First-principles data

Crystal & Symmetry & Case & Functional & Computed gap between filled and empty levels [eV] \\
\hline
BaTi2Nb2O6 & P4/mmm & neutral Ti vacancy, 33-atom cell & HSE06 & 0.000 \\